- FeRh2Al3 in No. 123: DFT (PBEsol) cell volume per atom 12.5 A^3/atom